Calculated properties

[r2SCAN+rVV10] (10-12) Hf3Se2 surface [P63/mmc]: work function φ = 3.58 eV